Calculated properties

According to r2SCAN meta-GGA, CrB-type vanadium monoboride (No. 63) (-1.6% uniaxial strain along [010]) has a maximum first-shell V–neighbour separation r_max of 2.279 Å and a mean transverse normal strain of 0.235 %.
At the HSE06 hybrid DFT level, MgLiVO4 (No. 63) (at 2.5 GPa) shows a maximum first-shell V–neighbour separation r_max of 1.732 Å and a change in cell volume of -2.271 %.